DFT results

r²SCAN predicts that VNiZn2 (P4mm, no. 99) has an imaginary part of the dielectric constant due to interband transitions at 0.5 eV of 63, an imaginary part of the dielectric constant due to interband transitions at 0.75 eV of 57, an imaginary part of the dielectric constant due to interband transitions at 1 eV of 55, an imaginary part of the dielectric constant due to interband transitions at 1.25 eV of 32, an imaginary part of the dielectric constant due to interband transitions at 1.5 eV of 27 and an imaginary part of the dielectric constant due to interband transitions at 2 eV of 24. r2SCAN shifted to the HSE06 gap gives In2CrTeO8 (Cmmm, no. 65) a theoretical absorption onset energy minus bandgap of 0.85 eV, an E_onset (direct absorption, α = 10/μm) of 3.56 eV, a 589 nm absorption coefficient due to k-conserving transitions of 0.00 per μm and a limiting efficiency of a 0.5-micrometre-thick solar cell based on the direct absorption spectrum of 2.5 %. r²SCAN predicts that TbPdZn (P-62m, no. 189) has a reflectance at 450 nm of 46 %, a reflectance at 550 nm of 48 %, a reflectance at 633 nm of 59 % and a reflectance at 650 nm of 60 %. r2SCAN+U predicts that Na2PbNpBr8 (P2/m, no. 10) has a number of 6s electrons per lead atom in filled states of 2.0, a Pb 6s-band center vs. VBM (occupied states) of -6.74 eV, a number of 6p electrons per lead atom in filled states of 1.3, a number of 6d electrons per neptunium atom in filled states of 2.2, a number of 5f electrons per neptunium atom in filled states of 3.8 and a Np 5f-band center vs. VBM (occupied states) of -2.04 eV.